{"compound": "NiInSb", "space_group": "F-43m", "method": "r²SCAN+rVV10, from the optical spectrum", "plasma frequency of the Drude term [eV]": 5.10}
{"compound": "B2 RhMg", "method": "linear response in r²SCAN", "EPC constant λ (r2SCAN, SOC-corrected where applicable)": 0.19}
{"compound": "BaGeO3", "space_group": "P63/mmc", "method": "HSE06", "calculated smallest direct band-gap energy Eg,dir [eV]": 5.57}
{"compound": "RaCuPO4F", "space_group": "P212121", "method": "r²SCAN+U", "volume per atom [A^3/atom]": 13.6}